{"formula": "intermetallic Mn2Co3PtNi2", "sg": "Pmm2, no. 25", "xc": "MACE-MPA-0 (machine-learned potential)", "arithmetic mean of the Voigt and Reuss shear moduli [GPa]": 94.31, "Hill-averaged Young's modulus [GPa]": 240.5, "Poisson's ratio (Hill)": 0.275, "isotropic aggregate VP [km s⁻¹]": 5.459, "speed of sound (shear waves, polycrystal) [km s⁻¹]": 3.041, "Debye temperature from elastic wave velocities [K]": 438.0}
{"formula": "cadmium mercury oxide Cd2HgO3", "sg": "Imm2, no. 44", "xc": "MACE-MPA-0 (machine-learned potential)", "arithmetic mean of the Voigt and Reuss shear moduli [GPa]": 14.41, "Hill-averaged Young's modulus [GPa]": 40.95, "Poisson's ratio (Hill)": 0.421, "isotropic aggregate VP [km s⁻¹]": 3.778, "speed of sound (shear waves, polycrystal) [km s⁻¹]": 1.393, "Debye temperature from elastic wave velocities [K]": 180.9}
{"formula": "ordered InAs0.4Sb0.6", "sg": "Immm, no. 71", "xc": "SevenNet-0 (machine-learned potential)", "arithmetic mean of the Voigt and Reuss shear moduli [GPa]": 15.82, "Hill-averaged Young's modulus [GPa]": 43.19, "Poisson's ratio (Hill)": 0.365, "isotropic aggregate VP [km s⁻¹]": 3.320, "speed of sound (shear waves, polycrystal) [km s⁻¹]": 1.530, "Debye temperature from elastic wave velocities [K]": 171.6}
{"formula": "CrTaNbN3", "sg": "P3m1", "xc": "PET-OMat-S (machine-learned potential)", "arithmetic mean of the Voigt and Reuss shear moduli [GPa]": 104.2, "Hill-averaged Young's modulus [GPa]": 276.7, "elastic stiffness coefficient c11 [GPa]": 432.0, "elastic stiffness coefficient c12 [GPa]": 183.4, "elastic stiffness coefficient c13 [GPa]": 218.3, "elastic stiffness coefficient c33 [GPa]": 314.9}
{"formula": "La4AgS7", "sg": "C2/m", "xc": "SevenNet-0 (machine-learned potential)", "arithmetic mean of the Voigt and Reuss shear moduli [GPa]": 16.76, "Hill-averaged Young's modulus [GPa]": 46.17, "Poisson's ratio (Hill)": 0.378, "isotropic aggregate VP [km s⁻¹]": 4.176, "speed of sound (shear waves, polycrystal) [km s⁻¹]": 1.851, "Debye temperature from elastic wave velocities [K]": 212.4}
{"formula": "Cd3PbS3Se", "sg": "P4/mmm", "xc": "PET-OMat-S (machine-learned potential)", "arithmetic mean of the Voigt and Reuss shear moduli [GPa]": 29.50, "Hill-averaged Young's modulus [GPa]": 75.88, "elastic stiffness coefficient c11 [GPa]": 114.2, "elastic stiffness coefficient c12 [GPa]": 36.54, "elastic stiffness coefficient c13 [GPa]": 32.19, "elastic stiffness coefficient c33 [GPa]": 103.3}
{"formula": "manganese cobalt fluoride MnCoF6", "sg": "R-3, no. 148", "xc": "CHGNet 0.3.0 (machine-learned potential)", "arithmetic mean of the Voigt and Reuss shear moduli [GPa]": 22.16, "Hill-averaged Young's modulus [GPa]": 52.79, "elastic stiffness coefficient c11 [GPa]": 51.53, "elastic stiffness coefficient c12 [GPa]": 0.39, "elastic stiffness coefficient c13 [GPa]": 27.51, "elastic stiffness coefficient c33 [GPa]": 66.16}
{"formula": "intermetallic Hf4CrFe3", "sg": "P4/mmm, no. 123", "xc": "PET-OMat-S (machine-learned potential)", "arithmetic mean of the Voigt and Reuss shear moduli [GPa]": 76.24, "Hill-averaged Young's modulus [GPa]": 195.8, "elastic stiffness coefficient c11 [GPa]": 288.3, "elastic stiffness coefficient c12 [GPa]": 82.22, "elastic stiffness coefficient c13 [GPa]": 85.30, "elastic stiffness coefficient c33 [GPa]": 277.6}
{"formula": "CrW3C2N2", "sg": "P3m1, no. 156", "xc": "MACE-MPA-0 (machine-learned potential)", "arithmetic mean of the Voigt and Reuss shear moduli [GPa]": 176.8, "Hill-averaged Young's modulus [GPa]": 463.4, "elastic stiffness coefficient c11 [GPa]": 628.6, "elastic stiffness coefficient c12 [GPa]": 277.6, "elastic stiffness coefficient c13 [GPa]": 269.6, "elastic stiffness coefficient c33 [GPa]": 787.2}
{"formula": "Hg4CdSe4Te", "sg": "Imm2", "xc": "Stillinger-Weber (force field)", "arithmetic mean of the Voigt and Reuss shear moduli [GPa]": 18.92, "Hill-averaged Young's modulus [GPa]": 50.30, "Poisson's ratio (Hill)": 0.329, "isotropic aggregate VP [km s⁻¹]": 3.102, "speed of sound (shear waves, polycrystal) [km s⁻¹]": 1.565, "Debye temperature from elastic wave velocities [K]": 169.6}
{"formula": "potassium calcium hafnium selenide K2CaHfSe4", "sg": "P2/m, no. 10", "xc": "PET-MAD-S 1.6 (machine-learned potential)", "arithmetic mean of the Voigt and Reuss shear moduli [GPa]": 27.13, "Hill-averaged Young's modulus [GPa]": 66.22, "Poisson's ratio (Hill)": 0.220, "isotropic aggregate VP [km s⁻¹]": 4.059, "speed of sound (shear waves, polycrystal) [km s⁻¹]": 2.431, "Debye temperature from elastic wave velocities [K]": 264.7}
{"formula": "InBSb2", "sg": "R3m", "xc": "PET-OMat-S (machine-learned potential)", "arithmetic mean of the Voigt and Reuss shear moduli [GPa]": 15.67, "Hill-averaged Young's modulus [GPa]": 42.19, "elastic stiffness coefficient c11 [GPa]": 57.88, "elastic stiffness coefficient c12 [GPa]": 25.19, "elastic stiffness coefficient c13 [GPa]": 50.99, "elastic stiffness coefficient c33 [GPa]": 99.38}
{"formula": "Pt2PdNi3", "sg": "P2/m", "xc": "EAM (force field)", "arithmetic mean of the Voigt and Reuss shear moduli [GPa]": 56.54, "Hill-averaged Young's modulus [GPa]": 155.3, "Poisson's ratio (Hill)": 0.373, "isotropic aggregate VP [km s⁻¹]": 4.369, "speed of sound (shear waves, polycrystal) [km s⁻¹]": 1.964, "Debye temperature from elastic wave velocities [K]": 282.7}
{"formula": "ordered Rb2Zr0.5Ti0.5Bi2", "sg": "I222, no. 23", "xc": "PBEsol", "arithmetic mean of the Voigt and Reuss shear moduli [GPa]": 5.31, "Hill-averaged Young's modulus [GPa]": 14.31, "Poisson's ratio (Hill)": 0.347, "isotropic aggregate VP [km s⁻¹]": 2.108, "speed of sound (shear waves, polycrystal) [km s⁻¹]": 1.019}
{"formula": "intermetallic Fe2PdPt6", "sg": "C2/m, no. 12", "xc": "EAM (force field)", "arithmetic mean of the Voigt and Reuss shear moduli [GPa]": 73.21, "Hill-averaged Young's modulus [GPa]": 201.7, "Poisson's ratio (Hill)": 0.377, "isotropic aggregate VP [km s⁻¹]": 4.505, "speed of sound (shear waves, polycrystal) [km s⁻¹]": 2.000, "Debye temperature from elastic wave velocities [K]": 278.8}
{"formula": "intermetallic Ta4V3CrFe4", "sg": "P2/m, no. 10", "xc": "PET-OMat-S (machine-learned potential)", "arithmetic mean of the Voigt and Reuss shear moduli [GPa]": 78.52, "Hill-averaged Young's modulus [GPa]": 208.0, "Poisson's ratio (Hill)": 0.324, "isotropic aggregate VP [km s⁻¹]": 5.106, "speed of sound (shear waves, polycrystal) [km s⁻¹]": 2.603, "Debye temperature from elastic wave velocities [K]": 362.4}